Simulation summary

Crystal, Space group, System, Theory, Work function [eV]
(100)-oriented Ru2CuAl3 surface, "P4/nmm, tetragonal", 8.5 Å film, HSE12s, 4.89
(11-20)-oriented Ti4AuZnC2 surface, "P-6m2, hexagonal", 6.1 Å film, DFT (PBEsol), 3.35